DFT results

According to GAM, the (10-10) surface of WCo5 (P-62m) (11.3 Å film) (remark: doubtful) has a work function of 4.3 eV.

According to r2SCAN, Ta₂Nb₂C₃(101̄1) surface (R3̄m) (10.7 Å film) (remark: doubtful: the cells may differ in a second way, such as a distortion that only some of them made, so their differences needn't come from the stated change) has a work function of 4.4 eV.

According to PBEsol, TiRhPtAu(1 0 0) surface (I4̄m2) (11.9 Å film) has a work function of 4.7 eV.

At the HSE06 level, Mn₂Fe₂Co(0 1 0) surface (Fmmm) (5.9 Å film) (remark: doubtful) shows a work function of 4.6 eV.

At the optB88-vdW level, Hf₅Ru₆Sn(0 0 1) surface (Immm) (6.8 Å film) shows a work function of 4.9 eV.

According to r2SCAN+SOC, the (10-10) surface of W5Mo3 (R32) (10.2 Å film) has a work function of 4.4 eV.

At the r2SCAN+SOC level, Mg₂LaPt₂(1 0 0) surface (I4/mmm) (6.1 Å film) shows a work function of 3.5 eV.

According to PBEsol, the (010) surface of ZrNiGe (Pnma) (3.9 Å film) has a work function of 4.4 eV.

According to r2SCAN+SOC, ordered In₀.₅Al₀.₅P₀.₅Sb₀.₅(0 0 1) surface (P2₁/m) (9.7 Å film) has a work function of 4.4 eV.

According to r2SCAN, CrPdAs(0 0 1) surface (Pnma) (15.1 Å film) has a work function of 4.5 eV.

According to r2SCAN, La₃Cu(1 0 0) surface (Imm2) (3.6 Å film) has a work function of 2.8 eV.

At the BLYP level, the (11-20) surface of BaMg2Ag2Ga2 (R-3m) (11.3 Å film) shows a work function of 2.9 eV.

According to LDA, the (010) surface of AgTeI (C2/m) (8.4 Å film) has a work function of 5.4 eV.

At the PBEsol level, Hf₃NbC₂Si₂(112̄0) surface (P3m1) (6.4 Å film) shows a work function of 3.4 eV.

According to LDA, WTiSi₂(1 0 0) surface (Pmn2₁) (6.0 Å film) has a work function of 4.5 eV.

At the r2SCAN level, a (10-11) film of VB2 (about 8 Å thick, with Ta for the outermost V) shows a work function of 4.3 eV.